Simulation summary

SrAu₂Sb (Cmcm, #63)
functional: r²SCAN
Au 5d PDOS per atom integrated over occupied states: 9.8
mean energy of the filled gold 5d states measured from the Fermi level: -4.28 eV
Sb 5s PDOS per atom integrated over occupied states: 1.8
mean energy of the filled antimony 5s states measured from the Fermi level: -9.26 eV
Sb 5p PDOS per atom integrated over occupied states: 4.0
mean energy of the filled antimony 5p states measured from the Fermi level: -2.86 eV